According to r²SCAN, ordered SiSbTe2.5Se0.5 (#1) (remark: doubtful: it includes the strain energy of another functional's geometry) has a formation energy referenced to the R-3 phases of SiSbTe3 and SiSbSe3 of 3.000 meV/atom.
At the r²SCAN level, Si2Sb2Te3Se3 (P1) (remark: doubtful: it includes the strain energy of another functional's geometry) shows a formation energy referenced to the R-3 phases of SiSbTe3 and SiSbSe3 of 4.188 meV/atom.